DFT results

a free-standing (0001) film of 7 cation layers cut from α (corundum, R-3c) Al2O3, indexed on a 4.8 × 4.8 × 13.0 Å cell, 2×2 cell, bare, doped with 2 Ca for Al and 1 O vacancy per 78 Å² cell, dopants in the middle layers
functional: r2SCAN+rVV10
remark: not checked against measurements; includes a lasting rearrangement of the host
solution energy (taking up rock-salt CaO and giving off corundum): 2.303 eV per Ca
doping-induced change in vacuum-level offset (absolute value): 0.42 eV

diffusion of the interstitial O along the coincidence interface of RuAl(110) with Ti-terminated TiN(111), 13:21 lattice match, 11.3° rotation, strains of 1.7% and -1.2% in TiN
functional: r²SCAN
remark: this method missed its lab check; an idealized interface
migration energy along [001]: 1.79 eV
migration energy along [11̄0]: 1.82 eV
minimum migration barrier over directions, relative to the bulk value: 0.19 eV
migration barrier in the easiest direction minus the bulk's, plus the segregation energy: -2.14 eV

β-Si₃N₄(101̄0) (4.5 NH₂/nm², 4.5 NH/nm²), Si atom (bonded to 2 H and 2 Cl, and to 2 N of the surface) of intact adsorbed SiH2Cl2, areal coverage of 0.76 per square nanometer
functional: HSE06 ΔSCF on r2SCAN+rVV10 geometries
remark: not checked against measurements
Si 2p3/2 BE shift relative to gas-phase SiH₂Cl₂ (Si bonded to 2 H and 2 Cl): -3.40 eV

Ir(cod)Cp adsorbed on Ir(211) precovered with 7.7 CO per nm², 1.82 nm² cell, cod: 1,5-cyclooctadiene
functional: rev-vdW-DF2
remark: this method missed its lab check on clean surfaces; it binds differently on the clean surface
weakening of adsorption relative to the clean surface (positive if weaker): 2.31 eV

rutile magnesium difluoride, interstitial Au (Auᵢ)
functional: r2SCAN with HSE06 band edges
remark: a lower state may be missing; spin-orbit coupling matters here, and is left out; less sure for a partly filled d or f shell; an unsure finite-size correction; the host's gap may be too narrow; the guest may have taken a host atom's site
(+2/+1) double donor level above the valence band: 2.86 eV
(+2/+1) double donor level below the conduction band: 6.61 eV

wurtzite GaN in P63mc, Cd on Ga's site next to interstitial F, charge -1, spin 1/2, about C1 symmetry, nucleus: Ga with 4 N at 1.93 to 1.95 Å, 4.54 Å from the atom with the most spin
functional: PBEsol on HSE06 geometries
remark: the isotropic part lacks core polarization
A_iso(⁶⁹Ga): 10.6 MHz
anisotropic part (A∥ − a_iso)/2 of the ⁶⁹Ga hyperfine interaction: 5.34 MHz

amorphous mixed oxide of indium, gallium and zinc in the atomic proportions 3:2:1, O atom (bonded to 1 In and 3 Zn; 3.23 Å from the defect) at an O vacancy with one H 6.8 Å away (charge +1; as H on metal; the missing O was bonded to 2 In, 1 Ga and 1 Zn; the metals nearest to the vacant site are Zn at 1.9 Å, In at 1.9 Å, Ga at 2.3 Å, In at 2.5 Å and In at 3.4 Å)
functional: r²SCAN
remark: not checked against measurements; a learned potential made the glass; includes a lasting rearrangement of the glass; without the cell's charged background, about 0.2 eV higher per unit of positive charge; with the core hole its sign may differ
O 1s binding energy shift in the initial-state approximation, relative to the O mean in the pristine film: 0.38 eV
initial-state chemical shift of the O 1s XPS binding energy from the same atom's defect-free value: 0.07 eV

4H-carborundum, Si–Si defect pair (Si_C–Si_C), 4H polytype, charge 0, on the C site with 4 Si at 1.89 Å and the C site with 4 Si at 1.88 to 1.90 Å, atom: C with 4 Si at 1.86 to 1.89 Å, 5.4 Å from the defect
functional: HSE06 ΔSCF on r2SCAN geometries
remark: such values missed their lab check
C 1s core-level shift relative to the same site in the perfect crystal: -0.13 eV
C 1s BE shift referenced to the mean over C sites in the pristine host: -0.11 eV

a-In₂O₃, O atom (bonded to 4 In; 2.80 Å from the defect) at an O vacancy (charge +2; the missing O was bonded to 3 In; nearest metals In at 2.0 Å, In at 2.1 Å, In at 2.2 Å, In at 3.4 Å and In at 3.6 Å)
functional: r²SCAN
remark: not checked against measurements; a learned potential made the glass; without the cell's charged background, about 0.2 eV higher per unit of positive charge; with the core hole its sign may differ
O 1s binding energy shift in the initial-state approximation, relative to the O mean in the pristine film: 0.33 eV
initial-state chemical shift of the O 1s XPS binding energy from the same atom's defect-free value: 0.09 eV

(101)-oriented alpha-cristobalite SiO₂ with 4.9 Q3 Si-OH surface sites per nm², band of the C-H stretch of CH bonded to two C and Ru (5 modes per cell) at the reacting site after the step O-H* + RuCpEt(CO)2 → O-Ru(C5H5)(CO)2* + C2H6, lateral cell size 1.6 nm²
functional: r2SCAN+rVV10
remark: not checked against measurements; the product may have lower forms
per-cell infrared absorption intensity for light polarized normal to the surface: 7.7 km/mol

Fe interstitial in a-Si₃N₄, mean of per-cell minimum-energy sites
functional: DD-PBE0 on r2SCAN geometries
remark: not checked against measurements; a learned potential made the glass; the guest binds to a flaw of the glass in some cells
(+2/+1) double donor level above the valence band: 2.47 eV

C in Fd-3m, Zn on C's site, charge -1, spin 1/2, about C3v symmetry, nucleus: C with 4 C at 1.51 to 1.56 Å, 4.15 Å from the atom with the most spin, mean of 3 alike
functional: r2SCAN on HSE06 geometries
remark: in a test radical the isotropic part was over 25% off the all-electron value
¹³C Fermi contact term a: 4.45 MHz
¹³C anisotropic hyperfine parameter b (A∥ = a + 2b): 2.05 MHz

non-crystalline In-Ga oxide of metal composition In:Ga = 1:5, Ga atom (bonded to 5 O; 3.60 Å from the defect) at an O vacancy holding one H (charge -1; as H on metal; the missing O was bonded to 3 Ga; nearest metals Ga at 1.6 Å, Ga at 1.8 Å, Ga at 2.5 Å, Ga at 3.4 Å and Ga at 3.6 Å)
functional: LAK on r2SCAN geometries
remark: such values missed their lab check; a learned potential made the glass; metals trap two of the electrons, and in HSE06 such forms are almost never as stable as charge +1
gallium-71 quadrupolar coupling C_Q: -16.6 MHz

tetragonal strontium titanium trioxide, Os on the Ti site (Os_Ti), charge +3, spin 1/2, about C1 symmetry, nucleus: O with 1 Os at 1.82 Å, 1 Ti at 2.22 Å and 2 Sr at 2.77 to 2.82 Å, 1.82 Å from the atom with the most spin
functional: HSE
remark: some of the distortion may be the host's own
principal component of A(¹⁷O) with the smallest absolute value: -2.48 MHz
¹⁷O HFC principal value Aii (second largest in magnitude): 4.36 MHz
oxygen-17 hyperfine interaction tensor eigenvalue farthest from zero: 4.64 MHz
core-polarization contribution to the ¹⁷O isotropic hyperfine coupling constant: -4.22 MHz

amorphous mixed oxide of indium, gallium and zinc in the atomic proportions 2:1:1, O atom (bonded to 3 In and 1 Ga; 2.56 Å from the defect) at interstitial H (charge +1; as a hydroxyl; nearest metals In at 2.5 Å, In at 2.5 Å, Ga at 2.5 Å, Ga at 2.5 Å and In at 2.9 Å)
functional: LAK on r2SCAN geometries
remark: such values missed their lab check; a learned potential made the glass
NQCC C_Q for ¹⁷O: 1.81 MHz

pyridine adsorbed on GaAs(100)-(2×2), ending in As-S pairs, associative (non-dissociative) adsorption at 0.78 nm⁻²
functional: r2SCAN+rVV10
remark: not checked against measurements
ΔE_ads (negative means binding): -0.86 eV